{"compound": "MgCd3SeTe3", "space_group": "P3m1, trigonal", "method": "r²SCAN", "elastic Debye temperature [K]": 170.1}
{"compound": "CsIBr", "space_group": "Cm, monoclinic", "method": "HSE06", "remark": "doubtful", "mean electron effective mass [m_e]": 0.53}
{"compound": "Ni2N", "space_group": "P42/mnm", "method": "PBEsol+DMFT", "largest lasting moment of a d shell in the paramagnet [μB]": 0.144, "largest instantaneous moment of a d shell [μB]": 1.111, "mass enhancement of the quasiparticles": 1.445}
{"compound": "15R-ZnS", "space_group": "R3m", "system": "+4.5% biaxial strain in the (0001) plane", "expt.": "unstrained ZnS (SiC-type polytype, c = 46.79 A, R3m): a = 3.822, c = 46.79 Å; unstrained ZnS (phase not stated): density 4.06 g/cm³ (single crystal, synthetic)", "method": "r²SCAN", "lattice constant a [Å]": 3.979, "lattice constant c [Å]": 45.50, "density [g/cm³]": 3.890, "mean distance to the nearest neighbour [Å]": 2.344, "shortest distance from S to its first shell of neighbours [Å]": 2.342, "longest distance from S to its first shell of neighbours [Å]": 2.400}
{"compound": "Nb2TiTa2C5", "space_group": "R3m", "system": "at 2 GPa", "method": "rSCAN", "density of states within about 0.2 eV of the Fermi level [states/eV per atom]": 0.295}
{"compound": "InGa4Sb5", "space_group": "Imm2", "method": "r²SCAN", "formation energy [eV/atom]": -0.23}
{"compound": "UV2", "space_group": "Fd-3m, cubic", "system": "uniaxial strain ∥ [001]: +3%", "method": "MACE-MPA-0 (machine-learned potential)", "remark": "without LO-TO splitting", "highest zone-center phonon frequency [cm-1]": 230}
{"compound": "Pd3Se4", "space_group": "Fd-3m, cubic", "method": "PBEsol", "bulk modulus [GPa]": 103}